Calculations on Mg$_2$Ag$_9$Sn [P4/mmm] with DFT-r2SCAN yield a states at the Fermi level per eV per atom of its element (Ag 4d) of 0.035, a states at the Fermi level per eV per atom of its element (Sn 5s) of 0.072 and a states at the Fermi level per eV per atom of its element (Sn 5p) of 0.62.
Calculations on Y$_2$Pd$_2$Pt$_4$P [I4/mmm] with DFT-r2SCAN yield a formation energy of -1.0 eV/atom.